DFT results

According to r2SCAN meta-GGA, y-yttrium disilicate has a ν of the strongest IR band of 954 1/cm, an infrared intensity I$_{IR}$ of the strongest IR-active phonon of 1488 km/mol, a total integrated IR intensity of 8657 km/mol and a highest LO frequency of the IR-active modes of 1114 1/cm.
At the r2SCAN meta-GGA level, O5 Sc2 Sr2 (C2/m) shows a ν of the strongest IR band of 498 1/cm, an infrared intensity I$_{IR}$ of the strongest IR-active phonon of 1522 km/mol, a total integrated IR intensity of 7540 km/mol and a highest LO frequency of the IR-active modes of 719 1/cm.
At the r2SCAN meta-GGA level, Al2 Dy3 Ni6 (Im$\bar{3}$m) shows an unscreened plasma energy ħω_pl of 2.2 eV, a root-mean-square Fermi velocity of 0.23 ×10⁶ m/s, an electronic density of states N(E$_F$) for both spin directions of 0.54 per eV per atom, an electron-phonon interaction constant λ$_{el}$-ph of 0.33, a transport e-ph coupling strength (λ$_{tr}$) of 0.30 and a phonon energy at which the cumulative transport electron-phonon coupling reaches half its total of 18 meV.
According to r2SCAN+U, NiPtO4 (Cmmm) (at 600 K) has a median heat-carrier MFP of 25 nm, a median group velocity of heat-carrying phonons of 3.3 km/s and a median relaxation time τ of the heat carriers of 7.5 ps.
According to r2SCAN meta-GGA, lithium dysprosium tetraphosphate (C2/c) has a static dielectric constant ε$_0$ of 6.2.
According to r2SCAN + spin-orbit coupling, negative charge carriers (e⁻) in Ca1 N1 P1 Sr2 (P4/mmm) (remark: The undoped crystal's own electrons and holes change the coefficient by 10 μV/K or more up to 10¹⁸ per cm³ at 900 K, and the second set's often at heavier doping and lower temperature too. Those values hang on the gap, and on giving electrons and holes the same relaxation time. r2SCAN usually makes a gap too narrow. HSE06 gives these bands a gap of 1.06 eV) has a Seebeck coefficient at 600 K and a carrier concentration of 1e+18 cm⁻³ of -424 μV K⁻¹, a Seebeck coefficient at 600 K and a carrier concentration of 1e+19 cm⁻³ of -238 μV K⁻¹ and a Seebeck coefficient at 600 K and a carrier concentration of 1e+20 cm⁻³ of -110 μV K⁻¹.
At the r2SCAN meta-GGA level, Li1 O6 Os1 Sr3 (R$\bar{3}$c) shows an average on-site force constant of Li of 32 N/m, an average on-site force constant of Sr of 129 N/m, an average on-site force constant of Os of 648 N/m and an average on-site force constant of O of 169 N/m.
According to r2SCAN and r2SCAN+rVV10, Ba6AsP3 (R3) has a highest LO frequency of the IR-active modes of 243 1/cm.
At the r2SCAN and r2SCAN+rVV10 level, Cl4 Er1 Na1 (P2/c) shows a high-frequency dielectric constant of 2.77, an ionic dielectric constant of 3.50, a refr. index of 1.66, a birefringence of 0.051, a sub-gap reflectivity R of 0.062 and an electronic polarizability α$_e$ of 13.9 Å³ per formula unit.
At the r2SCAN meta-GGA level, tantalum dioxide (Pbca) shows a formation energy from the elements of -2.84 eV/atom.
At the r2SCAN meta-GGA level, Mg2InSbO6 (R3) (remark: signs depend on the cell's orientation) shows a piezoelectric matrix element d$_{11}$ (strain-charge form) of -1.3 pC/N, a piezoelectric matrix element d$_{14}$ (strain-charge form) of 0.8 pC/N, a piezoelectric matrix element d$_{15}$ (strain-charge form) of 1.6 pC/N, a piezoelectric matrix element d$_{22}$ (strain-charge form) of 0.8 pC/N, a piezoelectric matrix element d$_{31}$ (strain-charge form) of -0.4 pC/N and a piezoelectric matrix element d$_{33}$ (strain-charge form) of -1.2 pC/N.
According to r2SCAN meta-GGA, wurtzite-stannite Cu$_2$MnSiS$_4$ has a closest Si–S contact distance of 2.14 Å, a closest Cu–S contact distance of 2.28 Å and a closest Mn–S contact distance of 2.40 Å.